Simulation summary

We ran r²SCAN+rVV10 on the reaction O-H* + PCl3 → O-PCl2* + HCl (first ligand exchange) on hydroxylated α-Al2O3(0001) (15.3 bridging OH nm⁻²) (in-plane supercell area of 1.37 nm²) and found that its d(P–O) of the new bond in the product is 1.54 Å.